{"formula": "Cu4CdSn3Bi4", "sg": "P-43m", "xc": "GGA-PBEsol", "remark": "doubtful", "mixing enthalpy with respect to F-43m CuSnBi and F-43m CuCdBi [meV/atom]": 12.49}